First-principles data

crystal; space group; case; theory; remark; result
Cs3Tb2Br9 (cesium terbium bromide); R-3c; -; r2SCAN+rVV10; -; "vibrational free energy (50 K) 13 meV/atom; vibrational free energy (100 K) 3 meV/atom; vibrational free energy (200 K) -33 meV/atom; vibrational free energy (298 K) -82 meV/atom; vibrational free energy (600 K) -274 meV/atom; vibrational free energy (1000 K) -589 meV/atom"
Nb4AlC3; P63/mmc; holes; r2SCAN+SOC; The undoped crystal's own electrons and holes change the coefficient by 10 μV/K or more up to 10²¹ per cm³ at 300 K, up to 10²¹ at 600 K and up to 10²¹ at 900 K, and the second set's often at heavier doping and lower temperature too. Those values, of which some even have their sign reversed, hang on the overlap, and on giving electrons and holes the same relaxation time. r2SCAN can close a real gap. HSE06 gives these bands no gap; "Seebeck coefficient at 600 K (doping 1e+18 per cm³) -26 μV/K; Seebeck coefficient at 600 K (doping 1e+19 per cm³) -26 μV/K; Seebeck coefficient at 600 K (doping 1e+20 per cm³) -26 μV/K; Seebeck coefficient at 600 K (doping 1e+21 per cm³) -26 μV/K"